- (120)-oriented Er11Ir4Tl9 surface (space group #65): r²SCAN γ_surf 1.1 J m⁻²
- LuBeGe (space group P-6m2), (10-12) surface: r²SCAN γ_surf 1.8 J m⁻²
- (10-1)-oriented Ca3Ga2P4 surface (space group #15): r²SCAN γ_surf 0.6 J m⁻²
- (0001)-oriented Mn6Co5Ge surface (space group #156): r²SCAN γ_surf 1.9 J m⁻²
- (10-10)-oriented SrPd5 surface (space group #191): r2SCAN+rVV10 γ_surf 1.6 J m⁻²
- (11-20)-oriented ordered As2Te1.5Se1.5 surface (space group #160): r2SCAN+D4 γ_surf 0.4 J m⁻²
- (111)-oriented BaBS3 surface (space group #14): r²SCAN γ_surf 0.3 J m⁻²
- Ta2GaC MAX phase (space group P63/mmc), (10-10) surface: r²SCAN γ_surf 2.1 J m⁻²